Calculated properties

Calculations on Fe$_5$Ni$_2$ (space group C2/m, #12) with r²SCAN yield a bulk modulus K of 184 GPa.
With r2SCAN+rVV10, we obtain for Zr2SeS2 (space group C2/m) a bulk modulus K of 82 GPa.
Calculations on BaLaCo4As4 (space group P4/mmm) with r²SCAN yield a bulk modulus K of 87 GPa.
Calculations on Au$_2$Ni$_4$Si$_7$ (space group C2/m, #12) with r2SCAN+rVV10 yield a bulk modulus K of 172 GPa.
With r2SCAN+rVV10, we obtain for Co$_2$O$_6$Sr$_3$ (space group R$\bar{3}$c, #167) a bulk modulus K of 138 GPa.
Calculations on rock-salt AsLa with r2SCAN+rVV10 yield a bulk modulus K of 72 GPa. Experiment gives AsLa (Fm-3m) a bulk modulus of 92 GPa.
With r²SCAN, we obtain for ZnS2O6F2 (space group P-3) a bulk modulus K of 14 GPa.
Calculations on BaCuSF (space group P4/nmm) with r²SCAN yield a bulk modulus K of 67 GPa.